r²SCAN predicts that Nb2Ir2GaSb (#122) has a Ga 4p orbital occupancy per atom of 2.4, a Ga 4p-band center vs. VBM (occupied states) of -2.46 eV, a Sb 5s orbital occupancy per atom of 1.5, a Sb 5s-band center vs. VBM (occupied states) of -10.47 eV, a Sb 5p orbital occupancy per atom of 3.4 and a Sb 5p-band center vs. VBM (occupied states) of -4.01 eV.
r²SCAN gives MgAg2Ga (#225) an Ag 4d orbital occupancy per atom of 9.8, a DOS-weighted average of E − EF over occupied Ag 4d states of -5.66 eV, a Ga 4s orbital occupancy per atom of 1.5, a DOS-weighted average of E − EF over occupied Ga 4s states of -6.73 eV, a Ga 4p orbital occupancy per atom of 3.2 and a DOS-weighted average of E − EF over occupied Ga 4p states of -3.20 eV.
r²SCAN predicts that VMnIrGa (#119) has a V 3d orbital occupancy per atom of 3.9, a DOS-weighted average of E − EF over occupied V 3d states of -2.12 eV, a Mn 3d orbital occupancy per atom of 5.7, a DOS-weighted average of E − EF over occupied Mn 3d states of -2.78 eV, an Ir 5d orbital occupancy per atom of 8.0 and a DOS-weighted average of E − EF over occupied Ir 5d states of -3.46 eV.
r2SCAN+rVV10 gives HgBe2In2I6 (P-1) a Hg 5d orbital occupancy per atom of 10, a Hg 5d-band center vs. VBM (occupied states) of -5.65 eV, an In 5s orbital occupancy per atom of 1.9, an In 5s-band center vs. VBM (occupied states) of -3.15 eV, an In 5p orbital occupancy per atom of 1.1 and an I 5p orbital occupancy per atom of 5.1.
r²SCAN predicts that Y2IrCuGa4 (#38) has a Ga 4s orbital occupancy per atom of 1.1, a DOS-weighted average of E − EF over occupied Ga 4s states of -6.74 eV, a Ga 4p orbital occupancy per atom of 2.3 and a DOS-weighted average of E − EF over occupied Ga 4p states of -3.05 eV.
r²SCAN predicts that KBiBeF6 (P21/m) has a F 2p orbital occupancy per atom of 5.7 and a F 2p-band center vs. VBM (occupied states) of -2.50 eV.
r2SCAN+rVV10 predicts that Fr2Rb2CuO2 (#12) has a Rb 4p orbital occupancy per atom of 5.9, a DOS-weighted average of E − EF over occupied Rb 4p states of -12.58 eV, a Cu 3d orbital occupancy per atom of 9.5, a DOS-weighted average of E − EF over occupied Cu 3d states of -2.72 eV, an O 2p orbital occupancy per atom of 5.3 and a DOS-weighted average of E − EF over occupied O 2p states of -3.15 eV.
r2SCAN+U gives Mg14ZnVO16 (Pmmm) a Zn 3d orbital occupancy per atom of 9.9, a Zn 3d-band center vs. VBM (occupied states) of -7.01 eV, a V 3d orbital occupancy per atom of 3.6, a V 3d-band center vs. VBM (occupied states) of -1.10 eV, an O 2p orbital occupancy per atom of 5.5 and an O 2p-band center vs. VBM (occupied states) of -4.96 eV.
r²SCAN predicts that Ba2Y2O5 (#123) has a Ba 5p orbital occupancy per atom of 5.9, a Ba 5p-band center vs. VBM (occupied states) of -11.47 eV, an Y 4d orbital occupancy per atom of 1.4, an Y 4d-band center vs. VBM (occupied states) of -2.13 eV, an O 2p orbital occupancy per atom of 5.1 and an O 2p-band center vs. VBM (occupied states) of -1.54 eV.
r2SCAN+rVV10 predicts that RbCu2AuS2 (#12) has a S 3p orbital occupancy per atom of 4.9 and a S 3p-band center vs. VBM (occupied states) of -3.66 eV.
r²SCAN predicts that ScHfNi2Ga4 (#38) has a Ga 4s orbital occupancy per atom of 1.1, a DOS-weighted average of E − EF over occupied Ga 4s states of -7.22 eV, a Ga 4p orbital occupancy per atom of 2.4 and a DOS-weighted average of E − EF over occupied Ga 4p states of -3.60 eV.
r2SCAN+U gives FeSnRuO6 (#102) a Fe 3d orbital occupancy per atom of 5.6, a DOS-weighted average of E − EF over occupied Fe 3d states of -6.28 eV, a Sn 5s orbital occupancy per atom of 0.6, a DOS-weighted average of E − EF over occupied Sn 5s states of -7.29 eV, a Sn 5p orbital occupancy per atom of 0.8 and a DOS-weighted average of E − EF over occupied Sn 5p states of -4.95 eV.
r²SCAN predicts that Ag2As2O7 (#15) has an Ag 4d orbital occupancy per atom of 9.4, an Ag 4d-band center vs. VBM (occupied states) of -2.78 eV, an As 4s orbital occupancy per atom of 0.5, an As 4s-band center vs. VBM (occupied states) of -9.52 eV, an As 4p orbital occupancy per atom of 1.2 and an As 4p-band center vs. VBM (occupied states) of -5.50 eV.
r2SCAN+rVV10 gives PtRhTe3 (#166) a Pt 5d orbital occupancy per atom of 8.9, a DOS-weighted average of E − EF over occupied Pt 5d states of -3.47 eV, a Rh 4d orbital occupancy per atom of 8.4, a DOS-weighted average of E − EF over occupied Rh 4d states of -2.59 eV, a Te 5s orbital occupancy per atom of 1.8 and a DOS-weighted average of E − EF over occupied Te 5s states of -11.58 eV.
r2SCAN+rVV10 gives Cs3Tl3HgBr8 (#166) a Cs 5p orbital occupancy per atom of 6.0, a Cs 5p-band center vs. VBM (occupied states) of -7.12 eV, a Tl 6s orbital occupancy per atom of 2.0, a Tl 6s-band center vs. VBM (occupied states) of -3.37 eV, a Tl 6p orbital occupancy per atom of 0.8 and a Hg 5d orbital occupancy per atom of 10.
r2SCAN+rVV10 predicts that C4H10Cl2N10Zn (C2/c) has a H 1s orbital occupancy per atom of 0.5, a H 1s-band center vs. VBM (occupied states) of -7.57 eV, a Cl 3p orbital occupancy per atom of 5.7 and a Cl 3p-band center vs. VBM (occupied states) of -1.94 eV.